Calculated properties

LC-ωPBE gives Rb4Mg2IClBr6 [#12] a calculated energy gap of 9.47 eV. DFT (PBEsol) predicts that Rb2ReCl6 [#225] (remark: not the ground state) has a calculated energy gap of 0.83 eV. LC-ωPBE predicts that PbCdBr2I2 [#2] has a calculated energy gap of 8.04 eV. HSE06 hybrid DFT predicts that the (0001) Mg2In7 surface [#162] (7.3 Å film) has a calculated energy gap of 0.00 eV. HISS gives Ni3Ge4 [#12] a calculated energy gap of 0.00 eV. HSE06 hybrid DFT predicts that the (0 1 0) Zr2FeSi2 surface [#12] (7.7 Å film) has a calculated energy gap of 0.00 eV. HISS predicts that the (1 1 0) Sc5CoNi4 surface [#123] (4.4 Å film) has a calculated energy gap of 0.00 eV. HSE06 hybrid DFT gives the (1 0 0) TaSn2 surface [#70] (7.0 Å film) a calculated energy gap of 0.00 eV. HSE06 hybrid DFT predicts that a (110) thin film of CaYIr (about 7 Å thick) (remark: doubtful: the gap is so narrow that the bands may be crossed or inverted) has a calculated energy gap of 0.10 eV. HSE06+D3(BJ) gives a free-standing 2D crystal of ScTe3 [#63] (2 layers) a calculated energy gap of 0.00 eV. HSE06 hybrid DFT gives the (0 1 0) GaAl4PAs4 surface [#44] (10.0 Å film) a calculated energy gap of 1.52 eV. optB88-vdW gives Ti2TaNbRu2Al10 [#139] a calculated energy gap of 0.00 eV.